Simulation summary

With DFT-r2SCAN, we obtain for FeAu (P4/mmm) an energy of formation of 0.11 eV per atom.
With r²SCAN+D4, we obtain for C3HS5Br (P1, No. 1) an energy of formation of 0.17 eV per atom.
With DFT-PBE, we obtain for Co4Fe3Nb (Im-3m, No. 229) an energy of formation of 0.01 eV per atom.
Calculations on Al2RuFe (I4/mmm, No. 139) with DFT-r2SCAN yield an energy of formation of -0.47 eV per atom.
With DFT-PBEsol, we obtain for SrPd2Si2 (I4/mmm) an energy of formation of -0.80 eV per atom.
With DFT-r2SCAN, we obtain for ZnCo4La (P-6m2, No. 187) an energy of formation of 0.01 eV per atom.
With DFT-r2SCAN, we obtain for Fe3HfB2 (P6/mmm, No. 191) (spin-restricted) an energy of formation of -0.22 eV per atom.
Calculations on MnCoBaS4 (I-4, No. 82) with DFT-r2SCAN yield an energy of formation of -1.13 eV per atom.
With DFT-r2SCAN, we obtain for CuZnAlS3 (C2221) an energy of formation of -0.97 eV per atom.
Calculations on Bi2LaTe2F2 (R-3m, No. 166) with r²SCAN+rVV10 yield an energy of formation of -2.04 eV per atom.
With DFT-PBE, we obtain for TlTaO3 (R-3) an energy of formation of -2.27 eV per atom.
Calculations on Mn2NiTl2O6 (R-3, No. 148) with r²SCAN+rVV10 yield an energy of formation of -1.58 eV per atom.